DFT results

When Ba3Ag2 (space group R-3) (-2% uniaxial strain along [11-20]) is calculated with MACE-MPA-0 (machine-learned potential), the strain energy Es is 0.891 meV/atom and the uniaxial stress (+ tensile, − compressive) is -0.351 GPa.

We ran PBEsol on Mn2Fe2CoNi3 (space group P4mm) (-1.5% biaxial strain in the (001) plane) and found that its a is 2.396 angstrom, its lattice constant c is 14.35 angstrom, its mass per unit volume is 9.199 g/cc, its ⟨dNN⟩ is 2.393 angstrom, its smallest first-neighbour distance of iron is 2.396 angstrom and its longest Fe bond length in the first coordination shell is 2.499 angstrom.